Calculated properties

Formula	Symmetry	Case	Functional	Remark	Result
Pt7Al	Fm-3m, no. 225	V_Pt[0] center (next to 12 Pt), 32-atom simulation cell	HSE06 hybrid DFT	-	DOS within ~0.4 eV of EF 0.757 states/eV per atom
WMo2S6	-	2D slab	DFT (PBEsol)	-	EA 4.16 eV
Ni2AgCuIn8	P422, no. 89	Co_Ni center (site 2 of 2), 1 of 4 replaced	MACE-MPA-0 (machine-learned potential)	-	ΔE_sub 0.49 eV
Y3Ni8Ga	Cm, no. 8	-	r2SCAN meta-GGA	-	DOS within ~0.4 eV of EF 0.742 states/eV per atom
La3AuAl3Si2	P31m, no. 157	La_Al[0] center, 27-atom host supercell, chemical potentials taken from the elemental phases	r2SCAN meta-GGA	-	formation enthalpy 0.94 eV
ZrPtPdIn (110) surface	F-43m, no. 216	slab thickness = 4.6 Å	PET-OMAD-S (machine-learned potential)	-	specific surface energy 1.29 J/m²
Ba3AlSn2O9	P-3m1	-	r2SCAN+SOC	-	DOS within ~0.4 eV of EF 0.595 states/eV per atom
Si2N2O	Cmc21, no. 36	Sb_O center, 25% Sb substitution	evGW0@r2SCAN	-	calculated largest spacing between adjacent energy levels near the Fermi level 2.313 eV; calculated energy gap between occupied and unoccupied states 2.087 eV
Pd3Se2	R32, no. 155	Se_i[0] center, 45-atom simulation cell	r2SCAN meta-GGA	-	DOS within ~0.4 eV of EF 0.432 states/eV per atom
SnHgS2 (11-20) surface	P-3m1, no. 164	slab thickness = 5.4 Å	HSE06 hybrid DFT	-	EA 4.13 eV
WC-type ZrSe	-	O_i[0] center, 54-atom simulation cell	HSE12s	-	DOS within ~0.4 eV of EF 0.112 states/eV per atom
Co2GaGe (110) surface	Fm-3m, no. 225	slab thickness = 6.1 Å	HSE06 hybrid DFT	-	net magnetization 0.68 Bohr magnetons per atom
MgY2Au (110) surface	P4/mmm, no. 123	slab thickness = 10.4 Å	r2SCAN+D3(BJ)-ATM	-	DOS within ~0.2 eV of EF 0.801 states/eV per atom
RbNiC2N2Cl	I4/mmm, no. 139	C_Cl[0] center, 28-atom simulation cell	PBEsol+U	-	net spin magnetic moment per cell 5 Bohr magnetons; largest single-site spin moment (m_max) 1.772 Bohr magnetons
CaPdO3	P6322, no. 182	-	RPA@r2SCAN	-	enthalpy of formation -1.60 eV atom⁻¹
RhPd4Ni4 (100) surface	I4/mmm, no. 139	slab thickness = 7.9 Å	r2SCAN+rVV10	-	WF 4.59 eV
CsInVCl6 (11-20) surface	P312, no. 149	slab thickness = 13.0 Å	TASK	not the ground state	largest single-site spin moment (m_max) 2.741 Bohr magnetons
AuSn	P4/mmm	(110) surface, 4.9 Å film	r2SCAN meta-GGA	-	specific surface energy 0.39 J/m²
BaIr2RhGa4	R-3m, no. 166	Co_Ir center, 1 of 8 replaced	r2SCAN meta-GGA	-	a 4.219 Å; c-axis length 28.91 Å; mean dopant–neighbour distance over the 10 closest atoms 2.627 Å; relative change in volume per atom -0.718 %
Gd2O2Te (101) surface	I4/mmm, no. 139	slab thickness = 3.7 Å	EV93	-	largest single-site spin moment (m_max) 6.744 Bohr magnetons
orthorhombic perovskite YbVO3 (001) surface	-	slab thickness = 10.3 Å	r2SCAN meta-GGA	-	DOS within ~0.2 eV of EF 0.976 states/eV per atom
Ir4Zn5	I4/mmm	(110) surface, 11.2 Å film	HSE06 hybrid DFT	-	DOS within ~0.2 eV of EF 0.526 states/eV per atom
HfSn4SSe9	Cm, no. 8	2D slab, 2 ML	rev-vdW-DF2	-	calculated VBM–CBM gap 0.29 eV
KNaZnO2	C2/c	(001) surface, 8.9 Å film	r2SCAN meta-GGA	-	EA 1.64 eV